Computed values

Al₇CuMo₂Ta (Cm), neutral Mo vacancy (next to 9 Al and 3 Cu), 33-atom cell / DFT-PBEsol / N(E) within ~0.4 eV of EF: 0.421 states/eV per atom
Ca6Pb2NSe (Fm-3m), Cl substituting for Se, 1 in 4 / DFT-PBEsol / a: 10.22 angstrom / average of the 6 shortest interatomic distances from the doping site: 2.756 angstrom / change in average atomic volume: -1.280 %
In₂CTe(112̄0) surface (R3m), 5.9 Å film / WC (remark: doubtful: it includes the strain energy of another functional's geometry) / surface formation energy: 0.7 J m-2
fcc nickel(111) surface, 6.1 Å film / DFT-r2SCAN (remark: doubtful) / surface formation energy: 2.1 J m-2 [measured: Ni (Fm-3m): mean surface energy 2.28 J/m² (crystal-vapor)]
chalcopyrite CuBS₂, Cl-on-S substitution, 1 in 16 / DFT-PBE / a: 5.052 angstrom / c: 9.181 angstrom / average of the 2 shortest interatomic distances from the doping site: 2.172 angstrom / change in average atomic volume: 1.946 %
Ni2B (I4/mcm), (101) surface, 4.8 Å film / DFT-PBE / work function: 5.0 eV
ordered Mg₀.₂₅Cd₀.₂₅Zn₀.₅O(112̄0) surface (P3m1), 8.4 Å film / DFT-HSE06 / calculated Eg (direct): 2.722 eV
ordered AlAs₀.₅Sb₀.₅ (P3m1) / rev-vdW-DF2 / orientationally averaged effective hole mass (harmonic average): 0.232 m_0